Crystal; Symmetry; Case; Method; Result
Ca3Ga2O6; I4/mmm, #139; +1% [100] uniaxial strain; TASK; calculated E_gap 3.1 eV
Rb2MgGeS4; I-42m, #121; -; PET-MAD-S 1.6 (machine-learned potential); "C44 11.21 GPa; Voigt-Reuss-Hill Poisson ratio ν_VRH 0.261; aggregate compressional wave velocity VP 3.894 km s⁻¹; isotropic aggregate VS 2.216 km s⁻¹; Debye characteristic temperature from elastic data 247.3 K"
Rh10TiGe5; Pm, #6; -; r2SCAN; atomic volume 14 Å^3/atom
HfTi2Al2N5; R-3m, #166; -; r2SCAN; E_form -1.6 eV per atom